Computed values

PbTiO3/CaSnO3 heterojunction on a (001) NdGaO3 substrate / a dielectric-dependent hybrid+SOC (remark: this method failed a lab check: barrier for electrons) / CBO (CaSnO3 relative to PbTiO3) 0.998 eV
Hg0.6875Zn0.3125Te/Hg0.375Cd0.625Se0.625Te0.375 on CdTe(110) / HSE06+SOC / CBO (Hg0.375Cd0.625Se0.625Te0.375 relative to Hg0.6875Zn0.3125Te) -0.240 eV / VBO (Hg0.6875Zn0.3125Te relative to Hg0.375Cd0.625Se0.625Te0.375) 0.374 eV / calculated bandgap of Hg0.6875Zn0.3125Te 0.124 eV / calculated bandgap of Hg0.375Cd0.625Se0.625Te0.375 0.258 eV
In0.375Ga0.625As0.0625Sb0.9375/In0.1875Al0.125Ga0.6875Sb heterojunction on a (001) In0.125Al0.875Sb substrate / HSE06+SOC / CBO (In0.1875Al0.125Ga0.6875Sb relative to In0.375Ga0.625As0.0625Sb0.9375) 0.220 eV / VBO (In0.375Ga0.625As0.0625Sb0.9375 relative to In0.1875Al0.125Ga0.6875Sb) 0.0602 eV / calculated bandgap of In0.375Ga0.625As0.0625Sb0.9375 0.246 eV / calculated bandgap of In0.1875Al0.125Ga0.6875Sb 0.526 eV
GaSb0.6875As0.3125/In0.25Al0.6875Ga0.0625As heterojunction on a (001) In0.232Ga0.768As substrate / HSE06+SOC / CBO (In0.25Al0.6875Ga0.0625As relative to GaSb0.6875As0.3125) 0.0834 eV / VBO (GaSb0.6875As0.3125 relative to In0.25Al0.6875Ga0.0625As) 1.11 eV / calculated bandgap of GaSb0.6875As0.3125 0.731 eV / calculated bandgap of In0.25Al0.6875Ga0.0625As 1.93 eV
Zn0.375Hg0.625Te/Mg0.4375Hg0.5625Te heterojunction on a (001) CdTe substrate / HSE06+SOC / CBO (Mg0.4375Hg0.5625Te relative to Zn0.375Hg0.625Te) 0.331 eV / VBO (Zn0.375Hg0.625Te relative to Mg0.4375Hg0.5625Te) 0.350 eV / calculated bandgap of Zn0.375Hg0.625Te 0.287 eV / calculated bandgap of Mg0.4375Hg0.5625Te 0.968 eV
Ge0.875Sn0.125/Si on Ge(001) / HSE06+SOC / CBO (Si relative to Ge0.875Sn0.125) -0.691 eV / VBO (Ge0.875Sn0.125 relative to Si) 0.777 eV / calculated bandgap of Si 0.469 eV
β-Al0.25In0.5Ga1.25O3/β-In0.25Al0.75GaO3 heterojunction on a (−201) β-Al0.5In0.5GaO3 substrate / a dielectric-dependent hybrid+SOC / CBO (β-In0.25Al0.75GaO3 relative to β-Al0.25In0.5Ga1.25O3) 0.391 eV / calculated bandgap of β-Al0.25In0.5Ga1.25O3 4.60 eV / calculated bandgap of β-In0.25Al0.75GaO3 5.23 eV
GaSb/Al0.6875In0.3125As heterojunction on a (001) In0.54Al0.46As substrate / HSE06+SOC / CBO (Al0.6875In0.3125As relative to GaSb) -0.106 eV / VBO (GaSb relative to Al0.6875In0.3125As) 1.15 eV / calculated bandgap of GaSb 0.653 eV / calculated bandgap of Al0.6875In0.3125As 1.69 eV
In0.9375Ga0.0625As/In0.3125Al0.125Ga0.5625Sb on In0.875Al0.125As(001) / HSE06+SOC / CBO (In0.3125Al0.125Ga0.5625Sb relative to In0.9375Ga0.0625As) 0.972 eV / VBO (In0.9375Ga0.0625As relative to In0.3125Al0.125Ga0.5625Sb) -0.701 eV / calculated bandgap of In0.9375Ga0.0625As 0.322 eV / calculated bandgap of In0.3125Al0.125Ga0.5625Sb 0.593 eV
Al0.75Ga0.25As0.375Sb0.625/Al0.75Ga0.25As0.1875Sb0.8125 heterojunction on a (001) InP substrate / HSE06+SOC / CBO (Al0.75Ga0.25As0.1875Sb0.8125 relative to Al0.75Ga0.25As0.375Sb0.625) -0.0640 eV / VBO (Al0.75Ga0.25As0.375Sb0.625 relative to Al0.75Ga0.25As0.1875Sb0.8125) -0.162 eV / calculated bandgap of Al0.75Ga0.25As0.375Sb0.625 1.41 eV / calculated bandgap of Al0.75Ga0.25As0.1875Sb0.8125 1.18 eV
Ga0.4375In0.5625As/Al0.375In0.625P heterojunction on a (001) InP substrate / HSE06+SOC / CBO (Al0.375In0.625P relative to Ga0.4375In0.5625As) 0.826 eV / VBO (Ga0.4375In0.5625As relative to Al0.375In0.625P) 0.510 eV / calculated bandgap of Ga0.4375In0.5625As 0.601 eV / calculated bandgap of Al0.375In0.625P 1.94 eV
In0.5625Al0.4375As/GaAs0.0625Sb0.9375 on InP(001) / HSE06+SOC / CBO (GaAs0.0625Sb0.9375 relative to In0.5625Al0.4375As) 0.435 eV / VBO (In0.5625Al0.4375As relative to GaAs0.0625Sb0.9375) -1.04 eV / calculated bandgap of In0.5625Al0.4375As 1.29 eV / calculated bandgap of GaAs0.0625Sb0.9375 0.688 eV